Task: estimate the rev-vdW-DF2 result for the reaction Ni(CO)4* → Ni(CO)3* + CO* on Ni-terminated δ-Ni2Si(100) (axes b < a < c) precovered with 5.7 CH3 per nm² (simulation cell of 1.05 nm² in the surface plane) (remark: the layer rearranges into a higher form than its reference, and a lower one may exist; the saddle is mainly another motion than the bond's breaking).
Answer: Ni-C bond length in the transition state (breaking bond) 2.82 Å, magnitude of the TS imaginary frequency with the slab atoms held fixed 18 cm-1, net QTAIM charge on the adsorbate in the transition state -0.48 e and zero-point energy correction to the forward activation energy 0.00 eV